Simulation summary

Calculations on InSn2I5 (space group I4/mcm) with r2SCAN yield a net magnetic moment μ of 0.00 μB per atom.
With anisotropic Eliashberg theory in PBEsol, we obtain for NbWB2 (space group Amm2) a superconducting critical temperature Tc (anisotropic Migdal–Eliashberg) of 2.7 K.
Calculations on KB5C (space group Pnma) with r²SCAN+rVV10 yield a net magnetic moment μ of 0.00 μB per atom.
In the lab, SbI3 (R-3) shows a band gap of 2.3 eV. Calculations on SbI3 (space group R-3) with HSE06+D3 yield a calculated energy gap of 2.56 eV.
With r2SCAN, we obtain for tetragonal Ti₂RhIr (space group P4/mmm) a calculated density of 10.97 g/cm³, an energy relative to competing phases of 11 meV atom⁻¹, a cohesive energy of 6.35 eV per atom and a DOS at the Fermi level of 0.97 per eV per atom.
Calculations on tetragonal zircon BiVO4 (space group I41/amd) (gap: HSE06) with the Bethe-Salpeter equation (on r²SCAN's bands) yield a BSE binding energy of the lowest singlet exciton of 0.464 eV, a splitting between the lowest singlet and the lowest bright exciton of 0.000 meV, a total oscillator strength of the lowest bright exciton of 2.32 per nm³, a first bright exciton's oscillator strength in its most strongly absorbed polarisation of 7.0 per nm³ and an exciton singlet–triplet splitting of 192.3 meV.
Calculations on orthorhombic LiMgN with r2SCAN yield a net magnetic moment μ of 0.00 μB per atom.
Calculations on Tl2(C3H6)(B12H12) (space group R3) with r²SCAN+rVV10 yield a volume of 9.3 Å³/atom.